With DFT-PBE, we obtain for BaCsPt$_{2}$ (Pmmn, no. 59) a calculated band-gap energy of 0.00 eV.